At the vdW-DF3-opt2 level, the (001) surface of Sc2Ge (P4/nmm) (14.8 Å film) shows a workfunction of 3.4 eV.
According to vdW-DF2, Au8Zn2Sn (1 0 0) (C2/m) (film thickness 21.2 Å) has a workfunction of 5.1 eV.
According to HSE06, the (010) surface of FeIr3Zn2 (Cmmm) (6.3 Å film) has a workfunction of 4.9 eV.
According to HSE03, Sc3Zn4Al2 (0 0 1) (C2/m) (film thickness 21.8 Å) has a workfunction of 3.8 eV.
According to r2SCAN, γ-BeCu (1 1 0) (film thickness 9.4 Å) has a workfunction of 5.2 eV.
At the HSE06 level, the (001) surface of Nb2V2C3 (C2/m) (14.9 Å film) shows a workfunction of 3.6 eV.
At the HISS level, a (101) thin film of SrNi4Sn2 (approx. thickness 8 Å, Pt instead of the outermost Ni) shows a workfunction of 3.9 eV.
According to HSE06, Sc2Cu2Sn (1 0 0) (P4/mbm) (film thickness 10.6 Å) has a workfunction of 3.5 eV.